Calculated properties

With HSE06 ΔSCF on r2SCAN+rVV10 geometries, we obtain for a surface Si atom (bonded to H and 2 Si, and to Si of the adsorbate; 0.1 Å above the adsorbate-free surface's top heavy atom; one of 2 alike) beside reacted SiH2 (inserted into a surface Si-Si bond) on Si(100)-(2×1), with one H on each dimer atom (coverage 0.85 per nm²) (remark: its lab check passed, but had no case like this; other products may be lower) a Si 2p3/2 core ionization energy (relative to the vacuum level of the surface with no adsorbate, calibrated using one experimental peak) of 104.17 eV and a ΔBE(Si 2p3/2) vs. the substrate peak of 0.26 eV.